{"compound": "HfCu2Be3", "space_group": "No. 191", "method": "r²SCAN", "magnetic moment [μ_B/atom]": 0.00}
{"compound": "Cu7Sb", "space_group": "No. 123", "method": "r²SCAN", "average volume per atom [Å3/atom]": 12.9}
{"compound": "W3Mn3C", "space_group": "P4/mmm", "method": "r²SCAN", "largest atomic magnetic moment [μ_B]": 2.71, "μ_0M [T]": 0.72, "magnitude of the spin polarisation of the Fermi-level density of states [%]": 50, "energetic preference for ferromagnetism over the lowest-lying alternative ordering [meV per magnetic atom]": 109}
{"compound": "Sb2SeS2", "space_group": "No. 11", "method": "GGA-PBEsol", "average volume per atom [Å3/atom]": 25.2}
{"compound": "Li2CdSe2", "space_group": "No. 160", "method": "r2SCAN+rVV10", "magnetic moment [μ_B/atom]": 0.00}
{"compound": "Al", "space_group": "P-3m1", "method": "GGA-PBEsol", "300 K nanowire resistivity for a square cross section 8 nm on a side [μΩ-cm]": 8.5}
{"compound": "YIrP", "space_group": "No. 109", "method": "r²SCAN", "density ρ [g/cm³]": 9.26, "N(E_F) [per eV per atom]": 0.45}
{"compound": "K2ZnH4", "space_group": "No. 216", "method": "r2SCAN+rVV10", "magnetic moment [μ_B/atom]": 0.00}
{"compound": "Li8OF3", "space_group": "No. 166", "method": "r2SCAN+rVV10", "calculated energy gap [eV]": 0.00}
{"compound": "TiTcSi4", "space_group": "No. 65", "method": "r²SCAN", "ΔE_f [eV per atom]": -0.46}
{"compound": "LiAg2", "space_group": "I4/mmm", "method": "GGA-PBEsol", "room-temperature resistivity [μΩ-cm]": 4.0}
{"compound": "NaLaSnI3Br3", "space_group": "P3", "method": "r2SCAN+rVV10", "magnetic moment [μ_B/atom]": 0.00}
{"compound": "Ni4Ga5", "space_group": "No. 12", "method": "r²SCAN", "ΔE_f [eV per atom]": -0.38}
{"compound": "KAg2As", "space_group": "No. 139", "method": "HSE06 with spin-orbit coupling", "calculated energy gap [eV]": 0.94}
{"compound": "Ba5Zr5Ge2S19", "space_group": "P21", "method": "r2SCAN+rVV10", "density ρ [g/cm³]": 4.17, "ΔE vs. competing phases [meV/atom]": 27, "cohesive energy E_c [eV per atom]": 5.27}
{"compound": "Li2WO4-IV", "method": "r²SCAN", "ΔE_f [eV per atom]": -2.40, "lab value": "Li2WO4 (trigonal, R-3): formation enthalpy -1604 kJ/mol"}